Calculated properties

Compound & Space group & Method & Result \\
\hline
GdYGaHf3N3(20-1) surface & C2/m & r²SCAN & workfunction 3.64 eV \\
ScZrInB3 & P-3m1 & r²SCAN & density 5.88 g cm⁻³; cohesive energy Ec 5.86 eV/atom; Fermi-level density of states 0.515 per eV per atom \\
LiGdHg4Cd6Te6Se6 & P1 & r2SCAN+rVV10 & K0 42 GPa \\
CsPd4Ga3 & P4/mmm & r2SCAN+rVV10 & density 7.40 g cm⁻³; E_hull (compound itself excluded from the hull) 155 meV/atom; cohesive energy Ec 3.88 eV/atom; Fermi-level density of states 0.23 per eV per atom \\